Computed values

formula & symmetry & system & theory & remark & substitution energy [eV] \\
\hline
Ba2AuSn3 & Fmmm & Sb at the Sn position (SbSn) (site 1 of 2), on 1 of 12 sublattice sites & HSE06 hybrid DFT & doubtful: it includes the strain energy of another functional's geometry & -0.3 \\